Calculated properties

r²SCAN+rVV10 gives a surface O atom (bonded to H and Si, and to Si of the adsorbate; donating an H bond to O; 0.1 Å below the adsorbate-free surface's top heavy atom) beside intact adsorbed SiF2 on a-SiO2 with OH coverage of 4.1 nm⁻² (adsorbed at an areal density of 0.69/nm²) (remark: one small patch, and a learned potential made the glass; the surface is metastable, as it has a lower form; at best metastable, as a reacted form is lower) an internuclear distance of the oxygen-hydrogen bond of 1.02 Å, an internuclear distance of the oxygen-silicon bond of 1.65 Å, an O(surface)-Si(adsorbate) bond distance of 2.02 Å and a H···A contact length of the donated hydrogen bond (A = O) of 1.51 Å.
r²SCAN+rVV10 predicts that an O atom (bonded to H and C; donating an H bond to O) of intact adsorbed tBuCOOH on (-111)-oriented monoclinic HfO2 after surface hydroxylation (2.3 × 10¹⁴ terminal and 2.3 × 10¹⁴ bridging OH groups/cm²) (adsorbed at an areal density of 0.76/nm²) (remark: at best metastable, as a reacted form is lower) has an internuclear distance of the oxygen-hydrogen bond of 1.09 Å, an internuclear distance of the oxygen-carbon bond of 1.28 Å, a H···A contact length of the donated hydrogen bond (A = O) of 1.35 Å and a Δz above the uppermost heavy atom of the adsorbate-free surface of 1.7 Å.
r²SCAN+rVV10 gives a surface O atom (bonded to H and 2 Al; donating an H bond to O; 2.5 Å below the adsorbate-free surface's top heavy atom) beside intact adsorbed SiH2I2 on a-Al2O3 with OH coverage of 7.2 nm⁻² (adsorbed at an areal density of 0.90/nm²) (remark: one small patch, and a learned potential made the glass; the surface is metastable, as it has a lower form; partly dissociated, with a bond stretched by over 18%; a bond of the surface opens) an internuclear distance of the oxygen-hydrogen bond of 1.01 Å, an internuclear distance of the oxygen-aluminum bond of 1.80 Å and a H···A contact length of the donated hydrogen bond (A = O) of 1.61 Å.
r²SCAN+rVV10 predicts that a surface O atom (bonded to H, and to Si of the adsorbate; 2.0 Å above the adsorbate-free surface's top heavy atom) beside reacted SiH2I2 (split into HISi (on Ir and O), OH (with O from the slab, with no bond to the surface) and I (on Ir)) on Ir(111)-(2×2)-O (θ = 1/4, fcc sites) (adsorbed at an areal density of 0.98/nm²) (remark: other products may be lower) has an internuclear distance of the oxygen-hydrogen bond of 0.96 Å and an O(surface)-Si(adsorbate) bond distance of 1.64 Å.
r²SCAN+rVV10 gives an O atom (bonded to H and C) of gaseous ethanol (EtOH) (single molecule in vacuum) an internuclear distance of the oxygen-hydrogen bond of 0.96 Å and an internuclear distance of the oxygen-carbon bond of 1.43 Å.
r²SCAN+rVV10 gives an O atom (in a molecule with no bond to the surface; bonded to H and C; donating an H bond to O) of intact adsorbed HCOOH on Si(100)-(2×1), with one OH and one H on each dimer, and every OH on the same side of the row (coverage 0.85 per nm²) (remark: at best metastable, as a reacted form is lower) an internuclear distance of the oxygen-hydrogen bond of 1.00 Å, an internuclear distance of the oxygen-carbon bond of 1.31 Å, a H···A contact length of the donated hydrogen bond (A = O) of 1.63 Å and a Δz above the uppermost heavy atom of the adsorbate-free surface of 1.6 Å.